Computed values

According to r2SCAN+rVV10, Swarts reagent (SbF3) (C2/m, no. 12) has a Sb s-orbital contribution to the top of the valence band of 42 %.
At the r2SCAN+rVV10 level, CsSb3F10 (C2/m, no. 12) shows a Sb s-orbital contribution to the top of the valence band of 42 %.